Computed values

Within LAK on r²SCAN geometries, a Ga atom (bonded to 5 O; 2.83 Å from the defect) at interstitial H (charge +1; as a hydroxyl; nearest metals Zn at 2.4 Å, Ga at 2.5 Å, Ga at 2.8 Å, Ga at 2.8 Å and Ga at 2.9 Å) in Ga-Zn-O in the amorphous phase (Ga:Zn at. ratio 2:1) (remark: such values missed their lab check; a learned potential made the glass; includes a lasting rearrangement of the glass; the sign means little, as η is near 1) is found to have a C_Q (e²qQ/h) of ⁷¹Ga of 16.4 MHz.
Within r²SCAN, a Ga atom (bonded to 5 O; to 4 O without the defect; 2.39 Å from the defect) at interstitial H (charge +1; as a hydroxyl; nearest metals Ga at 2.4 Å, Ga at 2.4 Å, Ga at 2.8 Å, Zn at 2.9 Å and Ga at 3.0 Å) in Ga-Zn-O in the amorphous phase (Ga:Zn at. ratio 5:1) (remark: such values missed their lab check; a learned potential made the glass; the sign means little, as η is near 1) is found to have a C_Q (e²qQ/h) of ⁷¹Ga of -10.7 MHz and an asymmetry parameter η of the electric field gradient tensor of 0.94.
A Ga atom (bonded to 4 O; 3.67 Å from the defect) at an O vacancy (charge +2; the missing O was bonded to 3 In and 1 Ga; nearest metals In at 2.0 Å, In at 2.0 Å, Ga at 2.2 Å, In at 2.6 Å and Ga at 3.7 Å) in In-Ga-O in the amorphous phase (In:Ga at. ratio 3:1) was studied in r²SCAN (remark: such values missed their lab check; a learned potential made the glass; the sign means little, as η is near 1), where its C_Q (e²qQ/h) of ⁷¹Ga equals -23.2 MHz and its asymmetry parameter η of the electric field gradient tensor equals 0.93.
Within LAK on r²SCAN geometries, a Ga atom (bonded to 5 O at 1.88 to 2.06 Å) in a-InGaZnO (In:Ga:Zn = 1:4:1) (pristine structure from quench run 3) (remark: such values missed their lab check; a learned potential made the glass) is found to have a C_Q (e²qQ/h) of ⁷¹Ga of -18.8 MHz.
A Ga atom (bonded to 5 O; 3.49 Å from the defect) at interstitial H (charge -1; as H on metal; nearest metals Zn at 1.6 Å, Zn at 2.2 Å, Zn at 2.4 Å, Zn at 2.8 Å and Ga at 2.8 Å) in Ga-Zn-O in the amorphous phase (Ga:Zn at. ratio 1:1) was studied in HSE06 on r²SCAN geometries (remark: such values missed their lab check; a learned potential made the glass; usually not the lowest form at this charge; includes a lasting rearrangement of the glass), where its C_Q (e²qQ/h) of ⁷¹Ga equals 14.4 MHz.
A Ga atom (bonded to 6 O; to 5 O without the defect; 2.44 Å from the defect) at interstitial H (charge -1; as a hydroxyl; nearest metals Zn at 2.4 Å, Ga at 2.4 Å, In at 2.7 Å, Zn at 2.8 Å and Zn at 2.8 Å) in amorphous In-Ga-Zn oxide (In:Ga:Zn = 1:3:2) was studied in HSE06 on r²SCAN geometries (remark: such values missed their lab check; a learned potential made the glass; metals trap two of the electrons, and in HSE06 such forms are almost never as stable as charge +1; the sign means little, as η is near 1), where its C_Q (e²qQ/h) of ⁷¹Ga equals 15.9 MHz.
Within LAK on r²SCAN geometries, a Ga atom (bonded to 4 O at 1.85 to 1.89 Å) in In-Ga-O in the amorphous phase (In:Ga at. ratio 1:1) (pristine structure from quench run 7) (remark: such values missed their lab check; a learned potential made the glass) is found to have a C_Q (e²qQ/h) of ⁷¹Ga of -10.5 MHz.
A Ga atom (bonded to 5 O; to 4 O without the defect; 3.73 Å from the defect) at interstitial H (charge +1; as a hydroxyl; nearest metals Ga at 2.5 Å, Ga at 2.6 Å, Ga at 2.6 Å, Zn at 2.7 Å and In at 2.8 Å) in a-InGaZnO (In:Ga:Zn = 2:3:1) was studied in HSE06 on r²SCAN geometries (remark: such values missed their lab check; a learned potential made the glass), where its C_Q (e²qQ/h) of ⁷¹Ga equals -21.9 MHz.
A Ga atom (bonded to 5 O; 2.39 Å from the defect) at interstitial H (charge +1; as a hydroxyl; nearest metals Ga at 2.4 Å, Ga at 2.5 Å, Ga at 2.9 Å, In at 3.0 Å and Ga at 3.1 Å) in In-Ga-O in the amorphous phase (In:Ga at. ratio 1:5) was studied in HSE06 on r²SCAN geometries (remark: such values missed their lab check; a learned potential made the glass; includes a lasting rearrangement of the glass), where its C_Q (e²qQ/h) of ⁷¹Ga equals -21.7 MHz.
A Ga atom (bonded to 4 O; 3.07 Å from the defect) at an O vacancy (charge 0; the missing O was bonded to 2 In and 1 Ga; nearest metals Ga at 1.4 Å, In at 2.0 Å, In at 2.0 Å, Ga at 3.1 Å and Zn at 3.1 Å) in low-density a-InGaZnO$_4$ model with ρ = 4.75 g·cm⁻³ was studied in HSE06 on r²SCAN geometries (remark: such values missed their lab check; a learned potential made the glass; the sign means little, as η is near 1), where its C_Q (e²qQ/h) of ⁷¹Ga equals 17.4 MHz.
Within r²SCAN, a Ga atom (bonded to 4 O; 3.15 Å from the defect) at an O vacancy with one H 3.7 Å away (charge -1; as H on metal; the missing O was bonded to 1 Ga and 3 Zn; the metals nearest to the vacant site are Ga at 1.3 Å, Ga at 1.7 Å, Zn at 2.3 Å, Zn at 3.3 Å and Zn at 3.4 Å) in a-InGaZnO (In:Ga:Zn = 1:3:6) (remark: such values missed their lab check; a learned potential made the glass; metals trap two of the electrons, and in HSE06 such forms are almost never as stable as charge +1) is found to have a C_Q (e²qQ/h) of ⁷¹Ga of 15.6 MHz and an asymmetry parameter η of the electric field gradient tensor of 0.69.
A Ga atom (bonded to 4 O; 3.33 Å from the defect) at interstitial H (charge +1; as a hydroxyl; nearest metals Ga at 2.5 Å, Ga at 2.7 Å, Ga at 2.7 Å, In at 2.7 Å and Ga at 3.3 Å) in In-Ga-O in the amorphous phase (In:Ga at. ratio 1:2) was studied in r²SCAN (remark: such values missed their lab check; a learned potential made the glass; the sign means little, as η is near 1), where its C_Q (e²qQ/h) of ⁷¹Ga equals 11.1 MHz and its asymmetry parameter η of the electric field gradient tensor equals 0.92.